First-principles data

Formula; Space group; Theory; Bulk modulus [GPa]
LiAlS2; I-42d, tetragonal; DFT-r2SCAN; 49
HfFe2Al; Pm-3m, cubic; PET-OMat-S (machine-learned potential); 153
C4H5PO4S; P-1, triclinic; r²SCAN+rVV10; 10
Hf3Zr3CoSb2; P-62m, hexagonal; PET-OMat-S (machine-learned potential); 115